DFT results

compound  space group  system  functional  V/N [Å3/atom]
trigonal Ag3AlGa2S6  P31c  -  PET-OMat-S (machine-learned potential)  19.3
Zr2MnIr2ZnAl2  Fmm2  -  r2SCAN meta-GGA  15.4
trigonal ZrTaNb  P3m1  -  SevenNet-0 (machine-learned potential)  19.7
Ca2Ir3As4  P4mm  +1.5% uniaxial strain along [001]  DFT (PBEsol)  18.8
rhombohedral Ta6Pt7  R-3m  -  EAM (force field)  17.1
MgPb3S2SeTe  I4mm  -  DFT (PBEsol)  27.1
orthorhombic MoP2  Cmc21  -0.75% uniaxial strain along [100]  r2SCAN meta-GGA  14.7
tetragonal CrGaBr2F  P4/mmm  no spin  DFT (PBEsol)  19.5